We ran r2SCAN on Mg3IrAl3Ge2 (space group P-62m, no. 189) and found that its 450 nm reflectance is 47 %, its 550 nm reflectance is 53 %, its 633 nm reflectance is 46 % and its 650 nm reflectance is 45 %.

When Mg3Sb (space group Pm-3m, no. 221) is calculated with r2SCAN, the 450 nm reflectance is 62 %, the 550 nm reflectance is 48 %, the 633 nm reflectance is 71 % and the 650 nm reflectance is 73 %.

When Ti6Al2C (space group Fm-3m) is calculated with r2SCAN, the 450 nm reflectance is 58 %, the 550 nm reflectance is 49 %, the 633 nm reflectance is 48 % and the 650 nm reflectance is 48 %.

When Pd6GaSb2 (space group P-62m, no. 189) is calculated with r2SCAN, the 450 nm reflectance is 53 %, the 550 nm reflectance is 61 %, the 633 nm reflectance is 60 % and the 650 nm reflectance is 59 %.

When La2Ni4InSi3 (space group P-4m2, no. 115) is calculated with r2SCAN, the 450 nm reflectance is 41 %, the 550 nm reflectance is 48 %, the 633 nm reflectance is 50 % and the 650 nm reflectance is 51 %.

We ran r2SCAN on Sc3PtAl3Sn2 (space group P-62m, no. 189) and found that its 450 nm reflectance is 45 %, its 550 nm reflectance is 48 %, its 633 nm reflectance is 53 % and its 650 nm reflectance is 53 %.

We ran r2SCAN on Mn2FeGe3 (space group Cmmm, no. 65) and found that its 450 nm reflectance is 46 %, its 550 nm reflectance is 53 %, its 633 nm reflectance is 54 % and its 650 nm reflectance is 54 %.

When Zr3C2 (space group P-3m1, no. 164) is calculated with r2SCAN, the 450 nm reflectance is 38 %, the 550 nm reflectance is 40 %, the 633 nm reflectance is 46 % and the 650 nm reflectance is 47 %.

When CaYPdGa (space group Amm2, no. 38) is calculated with r2SCAN, the 450 nm reflectance is 53 %, the 550 nm reflectance is 60 %, the 633 nm reflectance is 61 % and the 650 nm reflectance is 62 %.

We ran r2SCAN on Ta2MnCo3 (space group R-3m, no. 166) and found that its 450 nm reflectance is 57 %, its 550 nm reflectance is 60 %, its 633 nm reflectance is 63 % and its 650 nm reflectance is 64 %.

When ScTi3Ir4 (space group P4/mmm, no. 123) is calculated with r2SCAN, the 450 nm reflectance is 53 %, the 550 nm reflectance is 54 %, the 633 nm reflectance is 54 % and the 650 nm reflectance is 54 %.

We ran r2SCAN on YAu8Al4 (space group I4/mmm, no. 139) and found that its 450 nm reflectance is 60 %, its 550 nm reflectance is 65 %, its 633 nm reflectance is 66 % and its 650 nm reflectance is 67 %.

When Pd8Au2Te (space group Immm) is calculated with r2SCAN, the 450 nm reflectance is 54 %, the 550 nm reflectance is 57 %, the 633 nm reflectance is 62 % and the 650 nm reflectance is 63 %.

When BaPdAl9 (space group P6_3/mmc, no. 194) is calculated with r2SCAN, the 450 nm reflectance is 71 %, the 550 nm reflectance is 68 %, the 633 nm reflectance is 68 % and the 650 nm reflectance is 69 %.

When CsCl-type YZn is calculated with r2SCAN, the 450 nm reflectance is 50 %, the 550 nm reflectance is 49 %, the 633 nm reflectance is 49 % and the 650 nm reflectance is 49 %.

We ran r2SCAN on Rh2Pt (space group Immm, no. 71) and found that its 450 nm reflectance is 76 %, its 550 nm reflectance is 81 %, its 633 nm reflectance is 82 % and its 650 nm reflectance is 82 %.